Computed values

1. NaMnH3 (Pm-3m): hybrid DFT (HSE06) (remark: not the ground state) net magnetic moment μ 0.00 Bohr magnetons per atom
2. hexagonal IrCo (P63/mmc, No. 194), +1.2% equibiaxial strain in (0001): DFT (LDA) (remark: not the ground state) net magnetic moment μ 0.76 Bohr magnetons per atom
3. tetragonal LaYFe2O6 (P4/mmm, No. 123): DFT (PBE) net magnetic moment μ 0.57 Bohr magnetons per atom
4. EuGeSb2 (P3m1), on the lattice of EuSiSb2: DFT (PBEsol) net magnetic moment μ 1.92 Bohr magnetons per atom
5. tetragonal Fe3Co2Cu7 (P-4m2, No. 115), external pressure of 16 GPa: RPBE net magnetic moment μ 0.92 Bohr magnetons per atom
6. monoclinic FeV2O6 (C2/m, No. 12): DFT (LDA) net magnetic moment μ 0.44 Bohr magnetons per atom
7. tetragonal VNbO4 (P-4m2, No. 115), external pressure of 6 GPa: DFT (PBEsol) net magnetic moment μ 0.33 Bohr magnetons per atom
8. orthorhombic Ca3Mn2O7 (Cmcm, No. 63), uniaxial strain ∥ [001]: -3.6%: DFT (r2SCAN) net magnetic moment μ 0.50 Bohr magnetons per atom